DFT results

According to PBEsol on rescaled r2SCAN geometries, a freestanding 0.68 nm thick membrane with (112̄0) surface orientation, made of Ru (space group #194) (5-atomic-layer film with current flowing along [11̄00] at 300 K) (remark: not checked against measurements; functionals differ widely on its moments) has a ballistic-limit G/W (chemical potential shift Δμ = -0.2 eV) of 8.14 G₀/nm, a ballistic-limit G/W (chemical potential shift Δμ = -0.1 eV) of 8.48 G₀/nm, a ballistic-limit G/W (chemical potential shift Δμ = +0.1 eV) of 7.35 G₀/nm and a ballistic-limit G/W (chemical potential shift Δμ = +0.2 eV) of 7.14 G₀/nm.

At the PBEsol + non-self-consistent spin-orbit coupling on rescaled r2SCAN geometries level, a freestanding 0.62 nm thick membrane with (100) surface orientation, made of Ag (space group #225) (3-atomic-layer film with current flowing along [011] at 300 K) (remark: not checked against measurements) shows a G_ball/W of 7.62 G₀/nm, an area-normalized ballistic conductance of 0.971 ×10¹⁵ S/m², a ballistic G/A as a fraction of the bulk value of 1.05 and a σ/σ_bulk (same constant τ) of 0.950.

At the r2SCAN on rescaled PBEsol geometries level, a freestanding 3.02 nm thick membrane with (111) surface orientation, made of CoAl (space group #221) (conduction along [101̄] at 300 K, 37 layers of atoms, each face ending in aluminum) (remark: not checked against measurements) shows a G_ball/W of 14.2 G₀/nm, an area-normalized ballistic conductance of 0.366 ×10¹⁵ S/m², a ballistic G/A as a fraction of the bulk value of 0.964 and a σ/σ_bulk (same constant τ) of 0.699.

According to RPBE on rescaled r2SCAN geometries, a freestanding 1.2 nm thick membrane with (100) surface orientation, made of Al (space group #225) (6-atomic-layer film with current flowing along [011] at 300 K) (remark: not checked against measurements) has a G_ball/W of 22.1 G₀/nm, an area-normalized ballistic conductance of 1.41 ×10¹⁵ S/m², a ballistic G/A as a fraction of the bulk value of 0.976 and a σ/σ_bulk (same constant τ) of 0.894.

According to PBEsol + non-self-consistent spin-orbit coupling on rescaled r2SCAN geometries, a free-standing 0.75 nm thick (101) film of Mo2N (space group I41/amd) (12 atomic layers, both faces Mo-terminated and cut 0.94 Å above the next Mo/N layer, 300 K, current along [010]) (remark: not checked against measurements) has a ballistic-limit G/W (chemical potential shift Δμ = -0.2 eV) of 5.32 G₀/nm, a ballistic-limit G/W (chemical potential shift Δμ = -0.1 eV) of 5.03 G₀/nm, a ballistic-limit G/W (chemical potential shift Δμ = +0.1 eV) of 4.00 G₀/nm and a ballistic-limit G/W (chemical potential shift Δμ = +0.2 eV) of 3.63 G₀/nm.

At the RPBE on rescaled r2SCAN geometries level, a free-standing 1.16 nm thick (100) film of Ir (space group Fm-3m) (6 atomic layers, with 6.7 Cl atoms/nm² adsorbed in an ordered layer on the top face, 300 K, current along [011]) (remark: not checked against measurements) shows a G_ball/W of 17.2 G₀/nm, an area-normalized ballistic conductance of 1.14 ×10¹⁵ S/m², a ballistic G/A as a fraction of the bulk value of 0.574, a σ/σ_bulk (same constant τ) of 0.394 and a ballistic conductance relative to the clean film along the same crystal direction of 0.681.

At the PBEsol on rescaled r2SCAN geometries level, a free-standing 0.75 nm thick (110) film of CoSi2 (space group Fm-3m) (4 atomic layers, with 5 N atoms/nm² adsorbed in an ordered layer on the top face, 300 K, current along [001]) (remark: not checked against measurements) shows a ballistic-limit G/W (chemical potential shift Δμ = -0.2 eV) of 4.34 G₀/nm, a ballistic-limit G/W (chemical potential shift Δμ = -0.1 eV) of 5.06 G₀/nm, a ballistic-limit G/W (chemical potential shift Δμ = +0.1 eV) of 4.54 G₀/nm and a ballistic-limit G/W (chemical potential shift Δμ = +0.2 eV) of 4.28 G₀/nm.

At the DFT (r2SCAN) level, a freestanding 1.21 nm thick membrane with (110) surface orientation, made of NiAl (space group #221) (slab of 6 atomic layers, ordered H adlayer (8.6 atoms/nm²) on the top surface, 300 K, transport along [11̄0]) (remark: not checked against measurements) shows a G_ball/W of 11.1 G₀/nm, an area-normalized ballistic conductance of 0.710 ×10¹⁵ S/m², a ballistic G/A as a fraction of the bulk value of 0.691, a σ/σ_bulk (same constant τ) of 0.552 and a ballistic conductance relative to the clean film along the same crystal direction of 0.812.

At the PBEsol on rescaled r2SCAN geometries level, a freestanding 1.11 nm thick membrane with (001) surface orientation, made of NiSi (space group #62) (16-atomic-layer slab, both surfaces Si-terminated, unrelaxed spacing of 0.59 Å to the subsurface Ni layer, T = 300 K, transport along [100]) (remark: not checked against measurements) shows a G_ball/W of 6.40 G₀/nm, an area-normalized ballistic conductance of 0.446 ×10¹⁵ S/m², a ballistic G/A as a fraction of the bulk value of 0.682 and a σ/σ_bulk (same constant τ) of 0.439.

At the DFT (r2SCAN) level, a freestanding 3.13 nm thick membrane with (100) surface orientation, made of RuAl (space group #221) (conduction along [011] at 300 K, 21 layers of atoms, each face ending in aluminum) (remark: not checked against measurements) shows a G_ball/W of 45.5 G₀/nm, an area-normalized ballistic conductance of 1.13 ×10¹⁵ S/m², a ballistic G/A as a fraction of the bulk value of 0.827 and a σ/σ_bulk (same constant τ) of 0.827.

According to DFT (r2SCAN), a freestanding 1.55 nm thick membrane with (111) surface orientation, made of NiSi₂ (space group #225) (15-atomic-layer slab, both surfaces Si-terminated, unrelaxed spacing of 0.78 Å to the subsurface Ni layer, T = 300 K, transport along [101̄]) (remark: not checked against measurements) has a G_ball/W of 9.58 G₀/nm, an area-normalized ballistic conductance of 0.478 ×10¹⁵ S/m², a ballistic G/A as a fraction of the bulk value of 0.866 and a σ/σ_bulk (same constant τ) of 0.808.

At the RPBE on rescaled r2SCAN geometries level, a free-standing 1.76 nm thick (001) film of TaAs (space group I41md) (12 atomic layers, unlike faces with the top one Ta-terminated, 300 K, current along the more conductive in-plane <100> axis) (remark: not checked against measurements) shows a G_ball/W of 6.74 G₀/nm, an area-normalized ballistic conductance of 0.294 ×10¹⁵ S/m², a ballistic G/A as a fraction of the bulk value of 7.27, a σ/σ_bulk (same constant τ) of 4.97 and a relative contribution of the majority spin channel to the total ballistic conductance of 45 %.